DFT results

## TaNbC2 (P-6m2)
DFT-PBE results
density of states N(E) averaged over approximately EF ± 0.4 eV: 0.726 states/eV per atom

## In3GaTe2Se2, freestanding sheet, uniaxially strained in-plane by +2%, normal to a shortest lattice vector, remaining dimensions unchanged
PET-OMAD-S (machine-learned potential) results
total energy per atom referenced to zero strain: 2.009 meV atom⁻¹
2D uniaxial stress σ (positive in tension): 0.886 N/m

## ordered W0.5Mo0.5S2 (P-6m2, No. 187), under biaxial strain of +1% in the (0001) plane
PBE+D3(BJ) results
total energy per atom referenced to zero strain: 2.995 meV atom⁻¹
average of the two in-plane principal stresses (tension taken as positive): 2.884 GPa

## Pt3Pd3GeSi2 (Amm2, No. 38), under biaxial strain of -2.4% in the (001) plane
revPBE results
density of states N(E) averaged over approximately EF ± 0.2 eV: 0.201 states/eV per atom

## ordered Hf0.75Ti0.25O2 (I-42m, No. 121)
DFT-PBE results
hole effective mass (harmonic mean over directions): 1.613 mₑ

## Cd3HgSTe3 (Imm2, No. 44)
MACE-MPA-0 (machine-learned potential) results
V/N: 33.9 Å3/atom

## cubic Laves phase Au2Pb, under biaxial strain of +2.4% in the (110) plane
DFT-r2SCAN results
volumetric mass density: 15.03 g/cm^3
mean NN distance: 2.974 Å
distance from gold to the closest atom in its first coordination shell: 2.767 Å
distance from Au to its farthest first-shell neighbor: 2.913 Å
perpendicular strain ε⊥ along the (110) normal: -2.753 %

## Ba2PbSnO6 (P4/mmm, No. 123)
DFT-r2SCAN results
remark: doubtful: it includes the strain energy of another functional's geometry
ΔHf: -2.24 eV atom⁻¹